Computed values

otherwise clean Si(001)-2×1, with its top layer of Ge, reaction PH2* → PH* + H* (decomposition of an adsorbed fragment; the group's H moves to a surface Ge atom that is two bonds from its site, and its P atom bonds to a surface Ge atom that is two bonds from its site) at the two atoms of one dimer (Ge-PH2 and Ge-H), 2.36 nm² cell | rev-vdW-DF2//r²SCAN+rVV10 (remark: not checked against measurements) | reaction energy for forming the product at the most favourable site found: 0.07 eV